gaseous ReI, name: rhenium monoiodide | binary-encounter-Bethe (BEB) theory on G0W0 levels//ωB97X-D3(BJ) (remark: not checked against measurements; a ground state's spin is unsure) | electron-impact ionization rate coefficient (Maxwellian electrons, kT = 2 eV): 1e-15 m³/s | electron-impact ionization rate coefficient (Maxwellian electrons, kT = 3 eV): 6.1e-15 m³/s | electron-impact ionization rate coefficient (Maxwellian electrons, kT = 5 eV): 3e-14 m³/s | electron-impact ionization rate coefficient (Maxwellian electrons, kT = 10 eV): 1.2e-13 m³/s
gaseous LaMe, name: methyllanthanum | binary-encounter-Bethe (BEB) theory on G0W0 levels//ωB97X-D3(BJ) (remark: not checked against measurements) | electron-impact ionization rate coefficient (Maxwellian electrons, kT = 2 eV): 6e-15 m³/s | electron-impact ionization rate coefficient (Maxwellian electrons, kT = 3 eV): 2e-14 m³/s | electron-impact ionization rate coefficient (Maxwellian electrons, kT = 5 eV): 5.9e-14 m³/s | electron-impact ionization rate coefficient (Maxwellian electrons, kT = 10 eV): 1.6e-13 m³/s
gaseous SiH2MeCl, name: chloro(methyl)silane | binary-encounter-Bethe (BEB) theory on G0W0 levels//ωB97X-D3(BJ) (remark: not checked against measurements) | electron-impact ionization rate coefficient (Maxwellian electrons, kT = 2 eV): 1.6e-16 m³/s | electron-impact ionization rate coefficient (Maxwellian electrons, kT = 3 eV): 1.7e-15 m³/s | electron-impact ionization rate coefficient (Maxwellian electrons, kT = 5 eV): 1.3e-14 m³/s | electron-impact ionization rate coefficient (Maxwellian electrons, kT = 10 eV): 7.3e-14 m³/s
gaseous LuOCl, name: chlorooxolutetium | binary-encounter-Bethe (BEB) theory on G0W0 levels//ωB97X-D3(BJ) (remark: not checked against measurements) | electron-impact ionization rate coefficient (Maxwellian electrons, kT = 2 eV): 4e-16 m³/s | electron-impact ionization rate coefficient (Maxwellian electrons, kT = 3 eV): 3e-15 m³/s | electron-impact ionization rate coefficient (Maxwellian electrons, kT = 5 eV): 1.7e-14 m³/s | electron-impact ionization rate coefficient (Maxwellian electrons, kT = 10 eV): 8e-14 m³/s